Computed values

Crystal; System; Method; Remark; Result
fluorinated wurtzite ZnO(10-10), with 11.9 F per nm²; "surface Zn atom (bonded to 2 O and F, and to F of the adsorbate; 2.6 Å below the adsorbate-free surface's top heavy atom) beside reacted MoF6 (split into F5MoO (with O from the slab, on Zn) and F (on Zn)), coverage 0.75 per nm²"; r²SCAN on r²SCAN+rVV10 geometries; "the surface is metastable, as it has a lower form; other products may be lower"; "net Bader charge of the zinc atom in the ground state 1.37 e; Bader charge on Zn in the core-hole state, including the charge of the hole 1.97 e"
sphalerite (zinc(II) sulfide); N_{S}, charge -1, atom: Zn with 1 N at 1.95 Å and 3 S at 2.42 Å, 2.0 Å from the defect; r2SCAN; -; "net Bader charge on Zn in the ground state 0.99 e; Zn Bader charge variation ΔQ with respect to the perfect lattice 0.04 e"